chalcopyrite ZnSiSb2, temperature: 300, bands: hse06, carriers: electrons, doping: 19 | perturbation theory (r²SCAN) | AMSET input high-frequency relative permittivity 14.4
sodium holmium fluoride (NaHoF4) (space group C2/c) | r²SCAN0 (remark: 4f levels left out) | calculated band gap 10.78 eV
MgGa (space group P42/mnm) | r²SCAN, for the best-conducting or the mean polarisation | lowest plasmon energy for the electric field along the most conductive direction or averaged over directions 12.49 eV
β-B2O3 (space group Cmc21) | HSE06 | total magnetic moment per atom 0.00 μB per atom
BiSbAs2 (space group R3m) | HSE06 | calculated band gap 0.00 eV
DyNbB4 (space group P6/mmm), (10-13) surface | PBEsol | specific surface energy 2.94 J/m^2
OsRuReB6(01-11) (space group P-3m1) | r²SCAN | specific surface energy 2.90 J/m^2
scandium monosulfide (ScS) (space group P63/mmc), spin-orbit: if heavy | r²SCAN | r2SCAN resistivity of a square wire of width 8 nm at 300 K, including any spin-orbit correction 27.3 μΩ cm